Simulation summary

crystal, symmetry, theory, remark, result
tetragonal Ti4IrAu, "P4/mmm, No. 123", HSE06 hybrid DFT, -, arithmetic mean of the Voigt and Reuss shear moduli 88.84 GPa; modulus of elasticity (Hill average) 227.5 GPa; elastic tensor component C11 315.3 GPa; elastic tensor component C12 89.92 GPa; elastic tensor component C13 139.3 GPa; elastic tensor component C33 201.5 GPa
YTaN2O, Pmc21, PET-OMat-S (machine-learned potential), -, arithmetic mean of the Voigt and Reuss shear moduli 87.93 GPa; modulus of elasticity (Hill average) 221.0 GPa; Poisson's ratio from the Hill-averaged bulk and shear moduli 0.257; longitudinal sound velocity vl (polycrystalline) 5.750 km/s; transverse sound velocity vt of the polycrystalline aggregate 3.290 km/s; Debye temperature from elastic constants 464.9 K
ScZnAlO4, R3m, DFT (PBEsol), -, arithmetic mean of the Voigt and Reuss shear moduli 70.51 GPa; modulus of elasticity (Hill average) 187.7 GPa; elastic tensor component C11 284.4 GPa; elastic tensor component C12 138.3 GPa; elastic tensor component C13 130.1 GPa
rhombohedral LaBiFeAlO6, "R3, No. 146", DFT (PBEsol), not the ground state, arithmetic mean of the Voigt and Reuss shear moduli 79.46 GPa; modulus of elasticity (Hill average) 205.2 GPa; elastic tensor component C11 292.7 GPa; elastic tensor component C12 136.6 GPa; elastic tensor component C13 90.53 GPa; elastic tensor component C33 262.7 GPa
HfZrInN, P-3m1, MACE-MPA-0 (machine-learned potential), -, arithmetic mean of the Voigt and Reuss shear moduli 72.98 GPa; modulus of elasticity (Hill average) 187.7 GPa; elastic tensor component C11 229.3 GPa; elastic tensor component C12 85.34 GPa; elastic tensor component C13 108.7 GPa; elastic tensor component C33 260.1 GPa
orthorhombic NiAu5, "Cmmm, No. 65", EAM (force field), -, arithmetic mean of the Voigt and Reuss shear moduli 34.37 GPa; modulus of elasticity (Hill average) 96.50 GPa; Poisson's ratio from the Hill-averaged bulk and shear moduli 0.404; longitudinal sound velocity vl (polycrystalline) 3.442 km/s; transverse sound velocity vt of the polycrystalline aggregate 1.383 km/s; Debye temperature from elastic constants 184.8 K
trigonal ordered SnSe1.5Te0.5, "P3m1, No. 156", HSE06+D3(BJ), -, arithmetic mean of the Voigt and Reuss shear moduli 20.99 GPa; modulus of elasticity (Hill average) 53.46 GPa; elastic tensor component C11 102.5 GPa; elastic tensor component C12 32.61 GPa; elastic tensor component C13 20.87 GPa; elastic tensor component C33 40.65 GPa
triclinic LiAgMgSiSe3Te, "P1, No. 1", DFT (PBEsol), -, arithmetic mean of the Voigt and Reuss shear moduli 14.15 GPa; modulus of elasticity (Hill average) 38.12 GPa; Poisson's ratio from the Hill-averaged bulk and shear moduli 0.347; longitudinal sound velocity vl (polycrystalline) 3.712 km/s; transverse sound velocity vt of the polycrystalline aggregate 1.795 km/s
tetragonal HfAuAg, "I4mm, No. 107", PET-OMat-S (machine-learned potential), -, arithmetic mean of the Voigt and Reuss shear moduli 29.35 GPa; modulus of elasticity (Hill average) 82.13 GPa; elastic tensor component C11 149.5 GPa; elastic tensor component C12 146.4 GPa; elastic tensor component C13 100.5 GPa; elastic tensor component C33 228.8 GPa
trigonal Pt2CuGa2, "P-3m1, No. 164", PET-OMat-S (machine-learned potential), -, arithmetic mean of the Voigt and Reuss shear moduli 32.85 GPa; modulus of elasticity (Hill average) 91.23 GPa; elastic tensor component C11 177.3 GPa; elastic tensor component C12 115.9 GPa; elastic tensor component C13 109.2 GPa; elastic tensor component C33 206.1 GPa
KBiF6, P312, DFT (PBEsol), -, arithmetic mean of the Voigt and Reuss shear moduli 3.54 GPa; modulus of elasticity (Hill average) 9.43 GPa; elastic tensor component C11 10.20 GPa; elastic tensor component C12 6.56 GPa; elastic tensor component C13 10.36 GPa
orthorhombic Nb2MnVPt4, "Cmmm, No. 65", SevenNet-l3i5 (machine-learned potential), -, arithmetic mean of the Voigt and Reuss shear moduli 59.99 GPa; modulus of elasticity (Hill average) 164.4 GPa; Poisson's ratio from the Hill-averaged bulk and shear moduli 0.370; longitudinal sound velocity vl (polycrystalline) 4.500 km/s; transverse sound velocity vt of the polycrystalline aggregate 2.044 km/s; Debye temperature from elastic constants 275.2 K